Computed values

HSE06 predicts that Ni2CoO2(BO3) ludwigite has a max abs(m) in Ni atomic spheres of 1.70 Bohr magnetons and a max abs(m) in O atomic spheres of 0.11 Bohr magnetons.